Computed values

formula  space group  functional  remark  energy of formation [eV per atom]
PtCu2Al  P4/mmm  HSE06 hybrid DFT  doubtful: it includes the strain energy of another functional's geometry  -0.6
Rb3YCl6  R-3  HSE06 hybrid DFT  -  -2.3
MgZr2Ga  P4/mmm  PET-MAD-S 1.6 (machine-learned potential)  -  -0.3
Sr2MgSb2  Cmc21  DFT (PBEsol)  -  -0.9
HfMoCo4  F-43m  r2SCAN meta-GGA  doubtful: a missing or small moment may come from starting with too little spin, or none  0.1
SrPbBr3Cl  Pmm2  DFT (PBEsol)  -  -1.7
Y2H2ClI3  P3m1  DFT-LDA  -  -1.7
ZrAuGa  P63mc  DFT-LDA  -  -0.7